Calculated properties

| crystal | symmetry | system | theory | remark | result |
|---|---|---|---|---|---|
| the reaction Mo(CH3)F4* → MoF4* + CH3* on Mo(110) | - | - | optB88-vdW//rev-vdW-DF2 | this method puts whole depositions too far uphill | reaction energy relative to isolated adsorbed species, without coadsorbate interactions -0.85 eV |
| β-Si3N4 | P63/m | interstitial Ti, charge +2, spin 1, about S6 symmetry, nucleus: Si with 4 N at 1.70 to 1.77 Å, 2.84 Å from the atom with the most spin, mean of 6 alike | HSE06 hybrid DFT | the isotropic part lacks core polarization | isotropic ²⁹Si hyperfine parameter A_iso -1.02 MHz; axial spin-dipolar term b of the ²⁹Si A-tensor (A∥ = a_iso + 2b) -0.61 MHz |
| Ge-monolayer-covered Si(001)-(2×1), H-terminated except at the reaction site | - | reaction B2H6(g) → BH3* + BH3(g) (dissociative adsorption) at the two atoms of one dimer (bare Ge and bare Ge), lateral cell area of 2.36 nm² | r2SCAN+rVV10 | the saddle covers only part of the step | difference in zero-point energy between the transition state and the adsorbed state -0.08 eV; ΔE_ZPE of the TS with respect to the separated reactants -0.05 eV |
| reaction Hf(N(CH3)2)2(NH2)* → Hf(N(CH3)2)2* + NH2* on Hf/N-terminated HfN(100) | - | - | rev-vdW-DF2 | this method puts whole depositions too far uphill; the program warned about an electronic state | reaction energy relative to isolated adsorbed species, without coadsorbate interactions 0.31 eV |
| V_O near the interface of an amorphous Al2O3 layer on bixbyite In2O3(001) | - | 0.0 Å into the bixbyite In2O3 from interface 1, total charge +1, reaction: H in the O vacancy → the vacancy + H on a nearby anion | r2SCAN meta-GGA | one path at one site in one model; the products have a lower arrangement; not checked against measurements | backward barrier 1.04 eV; energy of the final state relative to the initial state 0.89 eV |
| gaseous ScF2 | - | name: scandium difluoride | ωB97M-V//ωB97X-D3(BJ) | - | cation relaxation energy (E_relaxed − E_neutral geometry) -0.17 eV; E(anion, optimized) − E(anion, neutral geometry) -0.02 eV |
| OH-terminated a-MoO3 (4.1 OH/nm²) as a model for molybdenum native oxide | - | reaction [C6H6N]* + MoO2Cl2 → Cl* + [C6H6N]MoO2Cl at a full inhibitor layer of aniline (bound by aniline + OH* → C6H6N* + H2O; 2.7 per nm²), slab cell with a surface area of 1.46 nm² | rev-vdW-DF2//r2SCAN+rVV10 | not checked against measurements; one patch of a glass that a learned potential made | final-state energy with products adsorbed, relative to reactants at infinite separation -0.49 eV; overall energy change of reaction from isolated reactants to isolated products 0.36 eV |
| peroxide defect formed by hole self-trapping (charge state +2) in amorphous In-Ga-Zn-O (In:Ga:Zn = 1:2:1) | - | in the few-Å vicinity of a VBM O atom, initially threefold coordinated (Ga 1.78 Å, Zn 1.96 Å, In 2.02 Å) | DD-PBE0 | a learned potential made the glass; not checked against measurements, and a related check on crystals missed; one site in one model; includes a lasting rearrangement of the glass | trap depth E_c − E_t (2+/0) 2.20 eV; trap level E_t − E_v (2+/0) 1.61 eV |
| the gas-phase reaction Mo(vtms)(CO)5 → Mo(CO)5 + SiMe3(vinyl) | - | vtms: vinyltrimethylsilane | PBE0-D3(BJ) | - | d_min(Mo-C) to the leaving ligand in the reactant 2.434 Å; longest Mo-C bond length to the leaving ligand in the reactant 2.466 Å; Wiberg-Mayer bond order to the leaving group (total) 0.55; Bader charge of the leaving ligand in the reactant -0.05 e; unrelaxed electronic dissociation energy 160 kJ/mol |
| one Sn atom on free-standing monolayer 1H-MoS2 with a vacancy of one Mo and three of its S neighbours (cut from the upper face) | - | - | RPBE on r2SCAN+rVV10 geometries | not checked against measurements; leaving the opening costs more | through-layer migration barrier for an atom landing on the upper face, relative to its landing site 0.53 eV; crossing barrier from the lower face to the upper face, with the landed adatom as initial state 0.86 eV |
| 3-atom Sb cluster on single-layer hexagonal BN | - | lowest-energy geometry found, no chemical reaction with the support | r2SCAN+rVV10 | this method missed its lab check | island binding energy per atom with respect to well-separated adatoms (> 0 if bound) 1.72 eV; detachment energy of one atom to an isolated adatom 2.36 eV; average binding energy per atom of the supported cluster, free-atom reference (positive = bound) 1.89 eV |
| aluminum nitride | - | Ga_Al center | HSE06 hybrid DFT | - | single stable charge state of the dopant 0.00 e |